{"compound": "Si(111) with one Cl bonded to every outermost Si atom", "system": "etch step (*Si)3SiCl + HCl(g) → (*Si)2SiCl2 + *SiH (HCl breaking the Si-Si back bond), 1.15 nm² cell", "method": "RPBE//r2SCAN+rVV10", "remark": "not checked against measurements", "reactant adsorption energy before reaction (negative means binding) [eV]": 0.06}
{"compound": "cyclo[CH(SiCl3)CHCHCHCH] adsorbed on Si-terminated TaSi2(10-12)", "method": "rev-vdW-DF2", "vibrational zero-point energy change accompanying adsorption [eV]": 0.02, "net Bader charge of the adsorbate [e]": -1.34, "adsorption-induced work function shift Δφ for a surface area of 1.53 nm² per adsorbate [eV]": -0.11, "highest harmonic wavenumber of the adsorbate [1/cm]": 3114}
{"compound": "a-InGaZnO4 obtained at a quenching rate of 3 K ps⁻¹", "system": "O atom (of a hydroxyl; neighbours Zn at 1.94 Å (which has 5 O), In at 2.41 Å (5 O); H at 0.971 Å; 0.97 Å from the defect) at interstitial H (charge -1; as a hydroxyl; nearest metals Zn at 2.3 Å, Ga at 2.3 Å, In at 2.5 Å, Ga at 2.8 Å and In at 2.8 Å)", "method": "HSE06 on r2SCAN geometries", "remark": "such values missed their lab check; a learned potential made the glass; it may ionize in a larger cell; metals trap two of the electrons, and in HSE06 such forms are almost never as stable as charge +1", "¹⁷O quadrupolar coupling constant C_Q [MHz]": 5.68, "η (EFG)": 0.77}
{"compound": "O vacancy occupied by two H in amorphous In-Zn oxide with In:Zn = 2:1", "system": "mean over sites", "method": "DFT (r2SCAN)", "remark": "a learned potential made the glass; not checked against measurements; the RPA puts such levels lower in energy", "transition level (+2/0) below Ec [eV]": -1.18, "depth of the ε(+2/0) transition level below the CBM, after any downhill hop at each charge [eV]": -1.13}
{"compound": "amorphous In-Ga-Zn oxide (In:Ga:Zn = 2:1:2)", "system": "In atom (neighbours O at 2.07, 2.07, 2.09, 2.21 and 2.41 Å; nearest metal Zn at 2.89 Å; 4.46 Å from the defect) at an O vacancy (charge +1; the missing O was bonded to 1 In and 3 Zn; nearest metals Zn at 1.6 Å, Zn at 1.9 Å, In at 2.5 Å, Zn at 3.2 Å and Zn at 3.5 Å)", "method": "DFT (r2SCAN)", "remark": "not checked against measurements; a learned potential made the glass; this method's Ga and In couplings were 30 to 70% too small in two measured radicals; the isotropic part lacks core polarization; this form is never the stable one in HSE06", "isotropic hyperfine parameter a for In-115 [MHz]": 80.5, "A_min(¹¹⁵In) (hyperfine principal value of smallest magnitude) [MHz]": 79.3, "second-strongest principal hyperfine coupling to the indium-115 nucleus [MHz]": 79.4, "principal ¹¹⁵In hyperfine coupling constant of greatest magnitude [MHz]": 82.6}
{"compound": "a-SiO2, surface OH number density = 4.1 per nm²", "system": "etch step (*O)2Si(OH)2 + HF(g) → (*O)SiF(OH)2 + *OH (HF breaking the Si-O back bond, with a neighbouring group of the surface as the proton's relay), at a site where one Si atom starts bonded to O at 1.60, O at 1.63, O at 1.64, O at 1.64 Å, 1.45 nm² cell", "method": "rev-vdW-DF2//r2SCAN+rVV10", "remark": "not checked against measurements; one patch of a glass that a learned potential made; one site of one small amorphous model; the surface is metastable, as it has a lower form", "reactant adsorption energy before reaction (negative means binding) [eV]": -0.58, "ΔE from the separated reactants to the product [eV]": -0.50, "reaction energy from the separated reactants to the product, at the best site found [eV]": -0.81}
{"compound": "cyclo[C(CHCH2)CHCHCHCH]* + O* → cyclo[C(CHCH)CHCHCHCH]* + OH* on Ni(111)", "method": "harmonic transition-state theory on r2SCAN+rVV10//rev-vdW-DF2", "remark": "the same calculation in rev-vdW-DF2 missed its lab check on barriers", "log₁₀(k1/s⁻¹), forward step, per site with θ = 1 for each adsorbed reactant, T = 200 °C": 2.9, "log₁₀(k1/s⁻¹), forward step, per site with θ = 1 for each adsorbed reactant, T = 300 °C": 4.6, "log₁₀(k1/s⁻¹), forward step, per site with θ = 1 for each adsorbed reactant, T = 400 °C": 5.9, "log10 of the backward rate constant in site⁻¹ s⁻¹ at 300 °C and unit coverages": 4.5}
{"compound": "bare Ru(0001) surface", "system": "reaction [C5H14NSi]* + Ru(dmpd)2 → dmpd* + [C5H14NSi]Ru(dmpd)* (Ru(dmpd)2 = bis(2,4-dimethylpentadienyl)ruthenium) at a full inhibitor layer of (dimethylamino)trimethylsilane (bound by SiMe3(NMe2) → SiC5H14N* + ½ H2; 1.9 per nm²), 1.57 nm² cell, gas at 10 Pa", "method": "transition-state theory on r2SCAN+rVV10", "remark": "not checked against measurements; from a constrained structure, not a true saddle; the final products' energy is unknown; with estimated vibrations", "log10(net TOF / s⁻¹) at 150 °C, without competing reactions": -38.1, "log10(net TOF / s⁻¹) at 250 °C, without competing reactions": -31.4, "log10(net TOF / s⁻¹) at 350 °C, without competing reactions": -26.7}
{"compound": "surface reaction MoHBr3_ads → MoBr3_ads + H_ads on single-crystal Mo(110)", "method": "harmonic transition-state theory on rev-vdW-DF2", "remark": "this method missed its lab check on barriers; the path may rise further; only an estimate, as no saddle converged; a reactant or product has no intact minimum; further bonds break past the saddle", "log10(k1/s⁻¹), forward step, T = 200 °C": 9.9, "log10(k1/s⁻¹), forward step, T = 300 °C": 10.3, "log10(k1/s⁻¹), forward step, T = 400 °C": 10.6}
{"compound": "aqueous-phase scission of the molybdenum–oxygen bond in MoO2(OH)-OMoO2OH (a molecular model for MoO3) by the Cl⁻ ion", "system": "3 further explicit waters, etchant at 1 mol/L, a path on which the metal first binds the new group", "method": "ωB97M-V/C-PCM//B3LYP-D4", "remark": "this method missed its lab check; includes the metal's uptake of water; the metal may hold too few waters; forms with a further bridge, which can be much lower, were left out", "ΔG(separated reactants → reactant complex) at 25 °C [kJ mol⁻¹]": -13.8, "ΔG‡(TS1) vs. separated reactants (Mo–Cl formation, 25 °C) [kJ mol⁻¹]": 18.9, "intermediate free energy referenced to the free reactants (bond not yet broken, entering group other than water bonded to the metal, 25 °C) [kJ mol⁻¹]": -6.3, "relative free energy of the product complex (PC) at 25 °C, with the sum of the isolated reactants set to zero [kJ mol⁻¹]": -2.0}
{"compound": "gaseous Se(OH)(OiPr)", "system": "name: hydroxo(isopropoxo)selenium", "method": "ωB97M-V//ωB97X-D3(BJ)", "weight of Se-centered 4p orbitals in the vertical-ionization hole orbital [%]": 83, "weight of O-centered 2p orbitals in the vertical-ionization hole orbital [%]": 11, "root-mean-square orbital radius r_rms of the electron removed by vertical ionization [Å]": 1.5}
{"compound": "CH3NH* → CH3N* + H* on N/Ti-terminated TiN(100)", "method": "harmonic transition-state theory on rev-vdW-DF2", "remark": "this method missed its lab check on barriers", "log10(k1/s⁻¹), forward step, T = 200 °C": -1.4, "log10(k1/s⁻¹), forward step, T = 300 °C": 1.1, "log10(k1/s⁻¹), forward step, T = 400 °C": 2.9, "log10 of the backward rate constant in site⁻¹ s⁻¹ at 300 °C and unit coverages": 8.5}